Calculated properties

amorphous Al2O3 on amorphous InGa3Zn2O8, model's only O atom bonded to one Al and one Ga in the amorphous InGa3Zn2O8 in a stack; PBEsol on HSE06 geometries (remark: atoms' shifts narrowly missed their lab check; one small model of the interface); initial-state ΔEB(O 1s) relative to the mean EB inside amorphous InGa3Zn2O8 -1.07 eV
a free-standing (100) film of 6 cation layers cut from monoclinic (P21/c) ZrO2, at +1.5% biaxial strain, bare; one-shot HSE06 on r2SCAN+rVV10 orbitals and geometries (remark: not checked against measurements; the k-mesh can miss a band edge); average bulk-based EA of the two surfaces 3.30 eV
Cu2O(100) with 5.6 bridging OH per nm² (a model of copper's native oxide), reaction O-H* + AlMe2(OiPr) → O-AlMe(OiPr)* + CH4 (AlMe2(OiPr) = isopropoxodimethylaluminium), 1.43 nm² cell; optB88-vdW//r2SCAN+rVV10 (remark: not checked against measurements); energy change of reaction from isolated reactants to adsorbed products -2.48 eV; E(separated products) − E(separated reactants) -2.20 eV; reaction energy from the separated reactants to the separated products, with the surface annealed -2.47 eV; byproduct desorption energy, E_des 0.28 eV
gas-phase dissociative ionization e⁻ + nOctSH → CH3CH2CH2CH2CH2CH2CH2⁺ (rearranged) + CH2SH + 2 e⁻, parent molecule: 1-octanethiol; CCSD(T)//ωB97X-D3(BJ) (remark: not checked against measurements); 0 K thermochemical threshold energy 10.42 eV
the aqueous cleavage of the Si-N bond of Si(OH)3-N(SiH3)2 (a cluster model of silicon nitride) by HCl, 3 further explicit waters, etchant at 1 mol/L, its parts already together, direct path with no adduct; ωB97M-V/SMD//B3LYP-D4 (remark: this method missed its lab check); electronic complexation energy (reactant complex minus separated reactants) -49.9 kJ/mol; electronic energy of the transition state relative to the separated reactants (Si-Cl forms and Si-N breaks) -1.2 kJ/mol; electronic energy change from the isolated reactants to the product complex -33.3 kJ/mol
monoclinic indium gallium zinc oxide InGaZnO4 (space group No. 10), Ga-site Au (AuGa), Ga and Zn ordered in rows, charge 0, atom: O with 1 Ga at 2.03 Å, 2 Zn at 2.03 to 2.04 Å and 1 Au at 2.04 Å, 2.0 Å from the defect; r2SCAN ΔSCF (remark: such values missed their lab check); O 1s BE shift referenced to the same crystallographic site in the pristine host 0.55 eV; O 1s core-level shift with respect to the site-averaged pristine bulk value 0.62 eV; initial-state term of ΔEB(O 1s) (defective minus perfect crystal, same site) 1.08 eV; ΔEB(O 1s) due to final-state effects (vs. the same site in the pristine host) -0.53 eV
Pca2_1 Hf0.5Zr0.5O2 (100) slab in vacuum (6 cation layers), polar axis: c, ordering: alternate Hf and Zr planes, adsorbate loading per face: 1 HCl per 26 Å²; HSE06 on r2SCAN+rVV10 geometries (remark: not checked against measurements; sensitive to the arrangement of H); E_vac(P+ face) − E_vac(P− face) -0.23 eV; ionization energy shift with respect to the bare film (referenced to the bulk band edge, average of both faces) 0.57 eV
a-SiO2 with a surface OH coverage of 4.1 per nm², HfCl4 adsorbed on a full inhibitor layer of bis(dimethylamino)dimethylsilane (bound by SiMe2(NMe2)2 + H* → SiC4H12N* + C2H7N; 2.1 per nm²), less one molecule per cell,, 1.45 nm² surface unit cell; r2SCAN+rVV10 (remark: one patch of a glass that a learned potential made; the reference layer relaxed to a lower form; the slab has a lower form); shortest distance from the molecule's Cl to the surface's H 2.46 Å; d_min(Hf_molecule–N_inhibitor) 2.49 Å; shortest distance from the molecule's Hf to the surface's O 2.26 Å; height of the precursor Hf atom above the topmost heavy atom of the undisturbed layer -0.7 Å; net Bader charge of the adsorbed molecule -0.10 e
unpassivated Si(100) with a p(2×2) asymmetric-dimer structure compared to a-HfO2 with 6.7 OH sites per square nanometer, initial uptake of BCl3 with no inhibitor, precursor pressure at the surface 10 Pa; transition-state theory on r2SCAN+rVV10 (no better than guessing on published processes) (remark: this method missed its lab check on sticking probabilities; first steps on ideal surfaces, not a film's selectivity; one patch of a glass that a learned potential made; the limits are for a further step that takes 1 s or no time; this approach missed its lab check on selectivity; uptake on HfO2 may be too high; uptake on bare Si may be too high); lower-limit uptake-rate ratio of bare silicon to HfO2 at 500 °C (log10 scale) -1.4; lower-limit uptake-rate ratio of bare silicon to HfO2 at 600 °C (log10 scale) -3.0; upper bound on log10 of the ratio of the uptake rate on bare Si to that on HfO2 at 500 °C 0.0; upper bound on log10 of the ratio of the uptake rate on bare Si to that on HfO2 at 600 °C 0.0
the gas-phase dissociation SnMe3(OMe) → SnMe3 + OCH3; r2SCAN-D4//ωB97X-D3(BJ) (remark: not checked against measurements); ΔE_diss(0 K) 3.26 eV
Br loss from SiBrN(CH3)2* to give SiN(CH3)2* and Br* on the Si-terminated (210) facet of TiSi (axis convention b < c < a); rev-vdW-DF2; dTS(Si-Br), breaking bond 2.92 Å; rigid-slab imaginary frequency at the first-order saddle point, given as a positive number 69 cm⁻¹; total net Bader charge of the adsorbed species in the TS geometry -0.69 e; zero-point energy correction to the forward activation energy -0.01 eV
a-HfO2 with a surface OH coverage of 6.7 per nm², reaction [C2H5O]* + HfI4 → I* + [C2H5O]HfI3 at a full inhibitor layer of ethanol (bound by EtOH + OH* → C2H5O* + H2O; 5.9 per nm²), 1.19 nm² surface unit cell; optB88-vdW//r2SCAN+rVV10 (remark: not checked against measurements; from a constrained structure, not a true saddle; one patch of a glass that a learned potential made; the products lie above the transition state); TS energy relative to separated reactants -0.21 eV
clean Mo(110), reaction C6H6 → C6H5* + H* (by C-H scission), 1.12 nm² surface unit cell; rev-vdW-DF2//r2SCAN+rVV10 (remark: not checked against measurements); energy change of reaction from isolated reactants to adsorbed products -2.51 eV
heavily doped Ge (Fd-3m) with Al substituting for 1.56% of the host atoms (6.8×10²⁰ cm⁻³), neutral dopants in a periodic supercell, undoped r2SCAN lattice parameters, without SOC, CBM taken at L; LAK on r2SCAN geometries (remark: not checked against measurements); EV(doped) − EV(undoped) with the host cores aligned 0.078 eV; retained spectral weight at the valence band maximum (VBM) 98 %; Al contribution to the valence band maximum 1.4 %; shift of the conduction band minimum on doping, referenced to the host atomic cores 0.061 eV; spectral weight PKm(k) of the conduction band edge state 96 %; Al contribution to the conduction band minimum 0.4 %
amorphous In-Ga-Zn-O (In:Ga:Zn = 2:1:1), O atom (bonded to 3 In and 1 Zn; 3.67 Å from the defect) at interstitial H (charge +1; as a hydroxyl; nearest metals Zn at 2.5 Å, Ga at 2.5 Å, In at 2.6 Å, Ga at 2.7 Å and In at 2.8 Å); HSE06 on r2SCAN geometries (remark: such values missed their lab check; a learned potential made the glass); ¹⁷O C_Q -1.95 MHz
Al(CH3CH(CH2)CH3) adsorbed on Al-terminated θ-CuAl2(001); rev-vdW-DF2 (remark: this method missed its lab check); E_form (ref. Al(s), CH4(g), H2(g)) 2.21 eV
coherently strained Mg on Ti(0001), 2-monolayer film; r2SCAN+rVV10 (remark: the slab's magnetism may be an artefact); WF 4.10 eV; shortest distance between the first layer and substrate Ti atoms 3.08 Å; unsigned Hirshfeld spin moment per atom in the outermost layer 0.00 μB
H on S's site in free-standing monolayer 2H-WS2; r2SCAN+rVV10 + spin-orbit coupling (remark: such values missed their lab check); (+1/0) CTL above the VBM 0.33 eV; donor ionization energy (+1/0) 1.38 eV; position of the +1/0 defect transition level relative to E_vac -5.39 eV; acceptor ionization energy (0/-1) 1.45 eV; (0/-1) CTL below the CBM 0.26 eV; position of the 0/-1 defect transition level relative to E_vac -4.27 eV
7 at.% F-doped silica glass (SiOF) modeled as Si36F8O68, one H2O molecule, bottleneck site of one supercell, within a ring formed by 8 Si and 8 O atoms, centred 1.72 Å from the closest atom of the undistorted network, shortest contact H···F = 1.91 Å; r2SCAN+rVV10 (remark: not checked against measurements; the glass is a bond-switching model); Ea for permeation (highest transition state on the easiest route through the glass vs. the free gas) 0.10 eV; bottleneck energy of the easiest diffusion path through the glass, relative to the most stable site 0.67 eV; ΔZPE (permeation barrier) 0.11 eV
aqueous-phase oxidation of Si(OH)3-SiH3 (a model cluster for silicon) by HO2⁻ at the Si-Si bond, with 2 extra water molecules treated explicitly, 1 mol L⁻¹ etchant, oxidation via a multistep mechanism; LC-ωPBE-D3(BJ)/SMD//B3LYP-D4 (remark: this method missed its lab check); Gibbs free energy barrier at 25 °C (largest rise from the reactants or any preceding minimum) 52.3 kJ/mol; log10 of the Eyring rate constant per bond (s⁻¹) at 25 °C and 1 M etchant 3.6
orthorhombic Y2Ni2In intermetallic (space group No. 65), structure optimized with r2SCAN, axes chosen so that b > a > c; r2SCAN + spin-orbit coupling; Sharvin conductance per unit area through the (001) plane 0.501 ×10¹⁵ S/m²; Sharvin conductance per unit area through the (100) plane 0.584 ×10¹⁵ S/m²; Sharvin conductance per unit area through the (010) plane 0.275 ×10¹⁵ S/m²; Sharvin conductance per unit area through the (110) plane 0.582 ×10¹⁵ S/m²; Sharvin conductance per unit area through the (101) plane 0.624 ×10¹⁵ S/m²; Sharvin conductance per unit area through the (011) plane 0.502 ×10¹⁵ S/m²
*SiCl2CH3 → *CH3 + *SiCl2 on the Si-terminated (111) facet of NiSi2; harmonic transition-state theory on optB88-vdW//rev-vdW-DF2 (remark: the same calculation in rev-vdW-DF2 missed its lab check on barriers); log10(kf/s⁻¹) at 200 °C -6.6; log10(kf/s⁻¹) at 300 °C -3.2; log10(kf/s⁻¹) at 400 °C -0.9; 300 °C reverse rate constant per site at unit coverages, log10(k/s⁻¹) -1.5
two-atom system of uncharged Kr and Sn in free space, head-on impact, CM-frame energies, lowest electronic state obtained; scalar-relativistic LDA (remark: not checked against measurements); r_min(E = 1000 eV) 0.679 Å; r_min(E = 3000 eV) 0.4777 Å
dissociation of SiCl3F* into SiCl3* and F* on Si-terminated hexagonal MoSi2(10-11); rev-vdW-DF2; dTS(F-Si), breaking bond 1.72 Å; rigid-slab imaginary frequency at the first-order saddle point, given as a positive number 85 cm⁻¹; total net Bader charge of the adsorbed species in the TS geometry -0.41 e; zero-point energy correction to the forward activation energy -0.04 eV